Computed values

| Formula | Functional | Remark | Result |
|---|---|---|---|
| beryllium-doped GaAs with a dopant concentration of 10^17.7 cm⁻³, grown at 1000 °C and anion share 0 | VASP (PBEsol with hybrid band edges) | - | common logarithm of the number of holes per cubic centimeter 17.67; base-10 logarithm of the compensating charge per cubic centimeter 14.33; log₁₀ of the solubility C_sol in cm⁻³ 19.70; supersaturation of the dopant -0.952 eV |
| aluminum-doped 4H-SiC with a doping concentration of 10^19.3 cm⁻³, grown at 2175 °C, an anion share of 1 and a hydrogen pressure of 10^−1 bar | HSE06 defect energies in mass action | hydrogen from H2 or its compound with the anion, whichever gives it the lower chemical potential | common logarithm of the number of holes per cubic centimeter 18.10; supersaturation of the dopant -0.876 eV |
| Ge, doped with 10^19.95 cm⁻³ Ga, grown at 650 °C | HSE (25% exact exchange in Si, 33% in Ge) defect energies with mass action | - | common logarithm of the number of holes per cubic centimeter 19.95; supersaturation of the dopant -0.328 eV |
| niobium-doped WS2 with a dopant concentration of 10^20.27 cm⁻³, grown at 900 °C and anion share 0.4 | Our DFT code (r2SCAN) | - | common logarithm of the number of holes per cubic centimeter 20.27; acceptor level EA 0.110 eV; log₁₀ of the solubility C_sol in cm⁻³ 20.47; supersaturation of the dopant -0.117 eV |
| zinc-doped GaSb with a dopant concentration of 10^20.37 cm⁻³, annealed at 400 °C after growth at 700 °C, an anion share of 0.8 and a hydrogen partial pressure of 10^−1 bar | HSE (33% exact exchange) defect energies in mass action | - | common logarithm of the number of holes per cubic centimeter 20.36; log₁₀ of the solubility C_sol in cm⁻³ 20.58; supersaturation of the dopant -0.131 eV |
| copper-doped ZnTe with a dopant concentration of 10^20.7 cm⁻³, grown at 1000 °C and anion share 1 | VASP (PBEsol with hybrid band edges) | - | common logarithm of the number of holes per cubic centimeter 19.85; base-10 logarithm of the compensating charge per cubic centimeter 19.8; log₁₀ of the solubility C_sol in cm⁻³ 20.00; supersaturation of the dopant 0.146 eV |
| CdTe with 40% ZnTe, doped with 10^18 cm⁻³ Li, grown at 1000 °C with anion share 1 | Our DFT code (r2SCAN) | - | common logarithm of the number of holes per cubic centimeter 19.28; log₁₀ of the solubility C_sol in cm⁻³ 21.09; supersaturation of the dopant -0.975 eV |
| WS2 with 30% MoS2, doped with 10^20.7 cm⁻³ Ta, grown at 1100 °C with anion share 0.75 and 10^−2 bar of hydrogen, annealed at 500 °C | VASP (PBEsol with hybrid band edges) | hydrogen from H2 or its compound with the anion, whichever gives it the lower chemical potential | common logarithm of the number of holes per cubic centimeter 20.70; acceptor level EA 0.199 eV; supersaturation of the dopant 0.0893 eV |
| GaP-based alloy (GaAs fraction: 10%, dopant: Be, doping level: 10^20.1/cm³, growth temp.: 1000 °C, anion share: 0.6) | VASP (PBEsol with hybrid band edges) | - | common logarithm of the number of holes per cubic centimeter 19.58; supersaturation of the dopant 0.113 eV |
| GaP–GaAs alloy (30% GaAs) doped with Be to 10^19.6 cm⁻³, grown at 900 °C, anion share 0.75 and a hydrogen partial pressure of 10^−1 bar, with a post-growth anneal at 550 °C | VASP (PBEsol) | - | common logarithm of the number of holes per cubic centimeter 19.60; acceptor level EA 0.0335 eV; base-10 logarithm of the compensating charge per cubic centimeter 15.72; supersaturation of the dopant -0.332 eV |
| lithium-doped SnSe with a dopant concentration of 10^19.62 cm⁻³, grown at 570 °C and anion share 1 | HSE (33% exact exchange) defect energies in mass action | - | common logarithm of the number of holes per cubic centimeter 19.70; base-10 logarithm of the compensating charge per cubic centimeter 15.79; log₁₀ of the solubility C_sol in cm⁻³ 19.41; supersaturation of the dopant 0.0562 eV |
| zinc-doped GaAs with a dopant concentration of 10^18.5 cm⁻³, grown at 480 °C and anion share 0.8 | VASP (PBEsol) | - | common logarithm of the number of holes per cubic centimeter 18.50; base-10 logarithm of the compensating charge per cubic centimeter 12.54; log₁₀ of the solubility C_sol in cm⁻³ 20.46; supersaturation of the dopant -0.663 eV |